| crystal | symmetry | case | functional | remark | result |
|---|---|---|---|---|---|
| *SiH$_{3}$CH$_{2}$CHCH$_{2}$ decomposition to *CH$_{2}$CHCH$_{2}$ + *SiH$_{3}$ over the Ni/Si-terminated (010) facet of NiSi (lattice constants b < a < c) | - | - | rev-vdW-DF2 | not checked against measurements; a pose with a barely broken bond is lower | energy change of the surface reaction, each species adsorbed on its own 0.35 eV |
| fluorinated α-Al2O3(0001), with 15.3 bridging F per nm², then modified (O replaced by 2 F: 0.7 per nm²) | - | recoil ejection of AlF from the surface, kick along the outward normal to the group AlF as a whole with ligands that it shared with its neighbours, which has 2 Al-O, 3 Al-F and 1 F-Al bonds to the surface and whose Al lies 3.50 Å below the highest atom, 1.37 nm² cell at 0 K, one trajectory after a recoil of 13.75 eV, the departing fragment being the kicked atoms with any ligands that hung on them, less any that have broken away | r2SCAN molecular dynamics | may be off, as the trajectory didn't conserve energy well | normal kinetic energy of the departing fragment at 81.6 fs 2.33 eV; normal kinetic energy of the departing fragment at 102.02 fs 0.91 eV; normal kinetic energy of the departing fragment at 131.64 fs 0.68 eV; normal kinetic energy of the departing fragment at 165.58 fs 0.37 eV; normal kinetic energy of the departing fragment at 365.52 fs 0.20 eV |
| coherently strained Al$_{0.25}$Ga$_{0.75}$N on GaN(0001) | - | Ga atom (bonded to 3 N at 1.94 Å; 2.0 Å from the defect's centre; 1.0 Å into the Al0.25Ga0.75N from the interface at the N face (000-1) of GaN) at an N vacancy (charge +1; 1.6 Å into the Al0.25Ga0.75N from the interface at the N face (000-1) of GaN) in a stack | HSE06 | one small model of the interface; the alloy is an ordered stand-in | IAO partial charge on Ga in the ground state 0.68 e |
| second transition state of Ta-O bond cleavage in the Ta$_{2}$O$_{5}$ cluster model TaO(OH)$_{2}$-OTaO(OH)$_{2}$ by H$_{2}$O$_{2}$ in aqueous solution, the O-O bond of H$_{2}$O$_{2}$ retained | - | 3 further explicit waters, etchant at 1 mol/L, a path on which the metal first binds the new group; at this point: H transfer | ωB97M-V/SMD//B3LYP-D4 | - | Ta–O(leaving group) Wiberg bond index 0.80 |
| hexagonal germania | - | substitutional Y impurity at the Ge site neighboring a substitutional P impurity at the Ge site, charge +1, spin 1/2, about C1 symmetry, nucleus: Y with 6 O at 2.04 to 3.00 Å, part of the defect, 2.48 Å from the atom with the most spin | DD-PBE0 on HSE06 geometries | a lower, rearranged state exists; the isotropic part lacks core polarization | isotropic HFCC of ⁸⁹Y 4.83 MHz; Y-89 axial HFCC b (A∥ = a$_{iso}$ + 2b) 0.06 MHz |
| ferroelectric Pca2_1 ZrO$_{2}$(001) film sandwiched between W(110) electrodes under short-circuit conditions | - | 8 cation planes thick, bcc W strained to fit the film, abrupt single-domain model, polarization counted from cubic fluorite, with 1/2 O removed and 1/2 F added for each outermost cation at its top interface, polarized away from the top interface | LDA on r2SCAN+rVV10 geometries | not checked against measurements | E$_{z}$ in the film (+z along the out-of-plane polarization) 2.7 MV/cm |
| pristine (0001) facet of β-phase Si$_{3}$N$_{4}$ | - | C atom (bonded to 3 H and Pt; C-Pt 2.03 Å; one of 2 alike) of intact adsorbed Pt(MeCp)Me3, coverage 0.67 per nm² | r2SCAN ΔSCF on r2SCAN+rVV10 geometries | its lab check passed, but had no case like this; the surface is metastable, as it has a lower form; partly dissociated, with a bond stretched by over 18%; at best metastable, as a reacted form is lower | C 1s binding energy (referenced to the vacuum level of the adsorbate-free surface, calibrated to one measured line) 289.34 eV |
| gas-phase oxidative addition Ru(PhEt) + HBr → RuH(PhEt)Br | - | PhEt: ethylbenzene | PBE0-D3(BJ)//ωB97X-D3(BJ) (ωB97X-V for some structures) | the same calculation in ωB97M-V missed its lab check on transition metals' reaction enthalpies | heat of reaction ΔH at 298 K -254.6 kJ mol⁻¹ |
| interstitial H in amorphous In-Si-Zn-O with an In:Si:Zn atomic ratio of 3:1:2 | - | 145-atom sample no. 3, Fermi level at the conduction band minimum, against ½H2 | HSE06 (relaxed in HSE06) | a learned potential made the glass; not checked against measurements | defect formation energy at the lowest-energy site, q = +1 -0.86 eV; ΔE$_{f}$(q = -1) at the lowest-energy site, with q = -1 limited to the hydride 0.17 eV; most-stable-site formation energy (charge -1, OH plus two adjacent trapped electrons) -0.35 eV |
| gaseous AlH2(SH) | - | name: dihydrido(sulfanyl)aluminium | binary-encounter-Bethe (BEB) theory on G0W0 levels//ωB97X-D3(BJ) | not checked against measurements | total ionisation cross section σ$_{ion}$ for 100 eV electrons 7.57 Å²; total ionisation cross section σ$_{ion}$ for 200 eV electrons 5.52 Å²; total ionisation cross section σ$_{ion}$ for 500 eV electrons 3.03 Å²; total ionisation cross section σ$_{ion}$ for 1000 eV electrons 1.78 Å² |
| monoclinic hafnia | P2$_{1}$/c | substitutional Lu impurity at the Hf site neighboring a substitutional C impurity at the O site, charge +2, spin 1/2, on the O site with 3 Hf at a mean 2.08 Å, about C1 symmetry, nucleus: Hf with 6 O at 2.03 to 2.28 Å and 1 C at 2.50 Å, 2.5 Å from the atom with the most spin | DD-PBE0 on HSE06 geometries | - | Voronoi spin population of the atom 0.052 electrons |
| the aqueous reaction CH3C(O)OOH + SiH2(OH)(SiH3) → CH3COOH + SiH(OH)2(SiH3) | - | undissociated molecules at 1 mol/L in pure water, no explicit solvent | DLPNO-CCSD(T)/CBS//B3LYP-D4 plus ωB97M-V/SMD solvation | checked against only a few measurements | change in Gibbs energy on reaction at 25 °C -448.0 kJ mol⁻¹ |
| the reactant complex of the gas-phase oxidative addition RuCl2(CO)2 + SiH2Cl2 → Ru(SiH2Cl)Cl3(CO)2 | - | singlet | ωB97M-V//ωB97X-D3(BJ) | not checked against measurements | enthalpy minus the summed enthalpies of the isolated reactants, all at 298 K -77.1 kJ mol⁻¹ |
| baddeleyite (zirconium dioxide) | - | H interstitial neighboring a substitutional Ta impurity at the Zr site, charge +1, spin 1/2, about C1 symmetry, nucleus: O with 1 Ta at 2.09 Å and 3 Zr at 2.17 to 2.28 Å, 2.09 Å from the atom with the most spin | r2SCAN on HSE06 geometries | this charge is never the stable one; in a test radical the isotropic part was over 25% off the all-electron value | isotropic ¹⁷O HFCC -5.31 MHz; ¹⁷O dipolar hyperfine coupling T (A∥ = a$_{iso}$ + 2T) -7.18 MHz |
| tetragonal (P42/nmc) phase of Hf$_{0.5}$Zr$_{0.5}$O$_{2}$ doped with Pr on 18.8% of cation sites, with 4.69% of the O sites vacant for charge compensation | - | stress-free, one quasi-random Hf13Zr13Pr6O61 cell | r2SCAN+rVV10 | the tetragonal cell is distorted, and is tetragonal only on average; nearer to cubic than to tetragonal | effective CN of O 3.3; average length of bonds to O 2.168 Å |
| single Au atom adsorbed at the B step edge (triangular microfacet) of Al(111) | - | - | transition-state theory on RPBE with r2SCAN+rVV10's prefactor | the same calculation in r2SCAN+rVV10 missed its lab check on barriers | k$_{edge}$ per path for hopping along the step foot (T = 25 °C) 6700 s⁻¹; k$_{edge}$ per path for hopping along the step foot (T = 100 °C) 330000 s⁻¹; k$_{edge}$ per path for hopping along the step foot (T = 250 °C) 2.8e+07 s⁻¹; k$_{edge}$ per path for hopping along the step foot (T = 400 °C) 3.3e+08 s⁻¹ |
| face-centered cubic silver | - | migration of the $\mathrm{Mg_{Ag}}$–$\mathrm{V_{Ag}}$ pair, path: the lowest for long-range travel | RPBE | - | activation barrier for hopping 0.52 eV |
| bare (110) face of InP | - | C atom (bonded to 3 H and Si; one of 3 alike) of intact adsorbed SiMe3Cl, coverage 0.68 per nm² | r2SCAN ΔSCF on r2SCAN+rVV10 geometries | its lab check passed, but had no case like this | C 1s binding energy (referenced to the vacuum level of the adsorbate-free surface, calibrated to one measured line) 289.88 eV |
| amorphous InGaZnO_x (In/Ga/Zn molar ratio 3/1/1) | - | O atom (bonded to 3 In and 1 Ga; 2.47 Å from the defect) at an O vacancy with one H 2.8 Å away (charge -1; as H on metal; the missing O was bonded to 3 In; the metals nearest to the vacant site are In at 1.6 Å, In at 1.8 Å, In at 2.3 Å, In at 3.2 Å and Ga at 3.6 Å) | LAK on r2SCAN geometries | such values missed their lab check; a learned potential made the glass; it may ionize in a larger cell; metals trap two of the electrons, and in HSE06 such forms are almost never as stable as charge +1 | ¹⁷O quadrupolar coupling constant C_Q -2.09 MHz |
| gaseous P(NHMe)3 | - | name: tris(methylamino)phosphine | G0W0@ωB97X-D3(BJ)//ωB97X-D3(BJ) | - | binding energy of occupied level 13 counted down from the HOMO, degenerate levels counted once 17.0 eV; binding energy of occupied level 14 counted down from the HOMO, degenerate levels counted once 18.9 eV |
| oxidation of the Ge-Ge bond in the GeH(GeH$_{3}$)$_{2}$-GeH$_{3}$ cluster (a model for germanium) by CH3C(O)OOH in the presence of HF in aqueous medium | - | 3 further explicit waters, etchant at 1 mol/L, its parts already together, one-step oxidation | ωB97M-V/SMD//B3LYP-D4 | this method missed its lab check; probably too high, as this functional overestimates saddles with a long O-O bond | Gibbs energy of the transition state relative to the separated reactants (2 Ge-O bonds form, Ge-Ge breaks, O-O breaks and H transfer, 25 °C) 146.5 kJ mol⁻¹ |
| amorphous Ga-Zn mixed oxide with a molar Ga-to-Zn ratio of 1:1 | - | O atom (bonded to 1 Ga and 3 Zn at 1.85 to 2.07 Å), defect-free, quenched sample 8 | LAK on r2SCAN geometries | such values missed their lab check; a learned potential made the glass | ¹⁷O quadrupolar coupling constant C_Q 2.33 MHz |
| the gas-phase protolysis RuO(NH2)2F2 + NH3 → RuO(NH2)3F + HF | - | - | ωB97X-D3(BJ) | - | Ru–F bond distance (reacting bond, first reactant) 1.89 Å; Mayer bond order of the reacting Ru-F bond in the first reactant 0.78; Hirshfeld charge of Ru in the first reactant 0.87 e; R_H–N (reacting bond in reactant 2) 1.01 Å; Mayer bond order of the second reactant's reacting hydrogen–nitrogen bond 1.00 |
| MoBr$_{4}$(a) → MoBr$_{3}$(a) + Br(a) on Si-terminated Mo$_{3}$Si(110) predosed to a coverage of 14.8 H atoms/nm² | - | 1.35 nm² cell | harmonic transition-state theory on optB88-vdW//rev-vdW-DF2 | the same calculation in rev-vdW-DF2 missed its lab check on clean surfaces' barriers; the layer rearranges into a higher form than its reference, and a lower one may exist; may be too fast, as any rise to the separated fragments isn't counted | log10 of the reactive sticking coefficient at 300 °C, neglecting site blocking by the layer 0.0 |
| zirconium disilicide | Cmcm | self-supporting film (orientation (001), thickness 1.83 nm), 10 atomic layers | PBEsol on rescaled r2SCAN geometries | not checked against measurements | excess energy with respect to bulk at 0 K 0.190 eV/atom; excess energy normalized by the nominal surface area at 0 K 1.69 J m⁻² |
| gas-phase ligand-exchange reaction MoH(O)$_{2}$I + SiH$_{4}$ → MoH$_{2}$(O)$_{2}$ + SiH$_{3}$I | - | - | CCSD(T)//ωB97X-D3(BJ) | not checked against measurements; the saddle lies below the separated products; its basis overbinds saddles with such heavy atoms, so the barrier is probably too low | ΔH‡(298 K) relative to separated reactants on the singlet surface 80.9 kJ mol⁻¹ |
| the reaction Ti(N(CH3)2)4(g) + 6 SiH2Cl2(g) → TiSi2(s) + 4 SiHCl3(g) + 4 CH3NCH2(g) + 6 H2(g) | - | - | ωB97M-V with measured sublimation enthalpies and rev-vdW-DF2's formation energy of the solid | this method missed its lab check | reaction enthalpy at 298 K 3.18 eV |
| pristine tetragonal W$_{2}$N (001), isostructural with β-Mo$_{2}$N | - | ordered monolayer of the thiol C10H5F17S (R-SH → RS* + ½ H2, R = 1H,1H,2H,2H-perfluorodecyl), 3.64 molecules per nm², 2 per cell | rev-vdW-DF2 | this kind of calculation missed its lab check; such changes were mostly too negative | coating-induced work function change 0.17 eV |
| 4H-silicon carbide | - | substitutional vanadium impurity at the Si site neighboring a substitutional B impurity at the Si site, 4H polytype, charge 0, on the Si site with 4 C at 1.89 to 1.90 Å and the Si site with 4 C at 1.88 to 1.89 Å | r²SCAN | such values missed their lab check | initial-state ΔBE(C 1s) vs. defect-free crystal (single atom at r = 1.1 Å from defect center) 0.23 eV; initial-state ΔBE(C 1s) vs. defect-free crystal (single atom at r = 1.9 Å from defect center) -0.01 eV; initial-state C 1s core-level binding-energy shift relative to the perfect crystal, averaged over 2 atoms 2.5 Å from the defect center 0.26 eV; initial-state Si 2p core-level binding-energy shift relative to the perfect crystal, averaged over 2 atoms 2.6 Å from the defect center 0.04 eV; initial-state C 1s core-level binding-energy shift relative to the perfect crystal, averaged over 2 atoms 2.8 Å from the defect center -0.16 eV; initial-state ΔBE(C 1s) vs. defect-free crystal (single atom at r = 3.3 Å from defect center) 0.33 eV |
| alpha-gallium nitride | - | substitutional Ge impurity at the Ga site neighboring a substitutional Fe impurity at the Ga site, charge 0, spin 2, about C1 symmetry, nucleus: Ge with 4 N at 1.83 to 1.89 Å, part of the defect, 3.22 Å from the atom with the most spin | r2SCAN on HSE06 geometries | the isotropic part lacks core polarization | isotropic hyperfine coupling A$_{iso}$ of the ⁷³Ge nucleus 1.25 MHz; ⁷³Ge anisotropic hf coupling A$_{aniso}$ (A∥ = A$_{iso}$ + 2A_aniso) -0.07 MHz |
| bilayer MgCl$_{2}$ (antiparallel, AbC AcB stacking) | - | sites lettered from the bottom, anions in capitals | r2SCAN+rVV10 | not checked against measurements | electrostatic potential difference (vacuum above minus vacuum below) -10.0 mV; interlayer electrostatic potential difference (top minus bottom, averaged over each layer's atoms) -9.9 mV; electron transfer from the bottom layer to the top layer 0.15 ×10¹² cm⁻² |
| clean (110) facet of NiAl | - | ordered monolayer of the carboxylic acid C13H10O2 (R-COOH → RCOO* + ½ H2, R = biphenyl-4-yl) | rev-vdW-DF2 | this kind of calculation missed its lab check | packing density with the lower energy per molecule (3.46 vs. 4.33) 4.33 molecules/nm² |